ordered CdAl1.5In0.5O4 [R-3m] by revTPSS (remark: doubtful: it includes the strain energy of another functional's geometry) -> enthalpy of mixing ΔH_mix from the Fd-3m end members CdIn2O4 and CdAl2O4 16.55 meV per atom